Calculated properties

1. RuCo4Ir3 in Pmmm, #47: MS0 mean density of states in a window of roughly ±0.2 eV centred on E_F 0.958 states/eV per atom, spin polarization around the Fermi energy 1.29 %, maximum local spin moment 1.322 μB
2. Ti3InO in Cmcm, #63: rMS-RPBEl mean density of states in a window of roughly ±0.2 eV centred on E_F 0.578 states/eV per atom
3. TiWNiAl5 in P2, #3: LAK mean density of states in a window of roughly ±0.2 eV centred on E_F 0.543 states/eV per atom
4. Ta4AlW5 in P4/mmm, #123, +2.4% biaxial strain in the (100) plane, other dimensions held: r2SCAN+SOC mean density of states in a window of roughly ±0.2 eV centred on E_F 0.696 states/eV per atom
5. TaNi7 in P-6m2, #187: GGA-PBEsol mean density of states in a window of roughly ±0.2 eV centred on E_F 1.424 states/eV per atom, Voigt–Reuss–Hill shear modulus 89.53 GPa, VRH-averaged elastic modulus E 238.5 GPa, elastic modulus C11 368.4 GPa, elastic modulus C12 186.1 GPa, elastic modulus C13 150.9 GPa
6. Ta4InGa in C2/m, #12: GGA-PBEsol (remark: doubtful: the average over energy may be far from the value at the Fermi level itself, and can even change the other way) mean density of states in a window of roughly ±0.2 eV centred on E_F 0.809 states/eV per atom
7. Mg4IrPtIn2 in P-6m2, #187: r²SCAN mean density of states in a window of roughly ±0.2 eV centred on E_F 0.501 states/eV per atom, Voigt–Reuss–Hill shear modulus 31.41 GPa, VRH-averaged elastic modulus E 84.63 GPa, elastic modulus C11 163.9 GPa, elastic modulus C12 106.5 GPa, elastic modulus C13 42.20 GPa
8. AuAg in R-3m, #166: LDA (VWN) mean density of states in a window of roughly ±0.2 eV centred on E_F 0.284 states/eV per atom, Fermi-surface average of v_F 13.13 10⁵ m/s